First-principles data

Calculations on the ligand transfer F* + Hhfac → hfac* + HF, which hands hfac to a top Si atom (originally bonded to 3 O and 1 F) on amorphous-phase SiO2, θ(F) = 4.1 nm⁻² (1.45 nm² cell) with r2SCAN+rVV10 (remark: one patch of a glass that a learned potential made) yield a O-Si distance at the transition state (a bond that the reaction forms) of 1.71 Å, a H-F distance at the transition state (a bond that the reaction forms) of 1.14 Å, a H-O distance at the transition state (a bond that the reaction breaks) of 1.18 Å, a F-Si distance at the transition state (a bond that the reaction breaks) of 1.95 Å and a lower bound on the transition state's imaginary frequency of 148 cm-1.